* RbPN2 [Fd-3m]: PBEsol mean clamped-ion dielectric constant 4.569, directionally averaged long-wavelength refractive index 2.138, birefringence Δn (n_e − n_o) 0.000
* monoclinic GaInN6Y4 [#8]: PBEsol (remark: doubtful) mean clamped-ion dielectric constant 7.160, directionally averaged long-wavelength refractive index 2.676
* hexagonal BaCdOPo [#186], +2.25% (10-10) biaxial strain, out-of-plane dimension fixed: PBEsol (remark: doubtful) mean clamped-ion dielectric constant 7.805, directionally averaged long-wavelength refractive index 2.794
* Ba5SSe4 [Immm]: r²SCAN+D3(BJ) mean clamped-ion dielectric constant 4.682, directionally averaged long-wavelength refractive index 2.164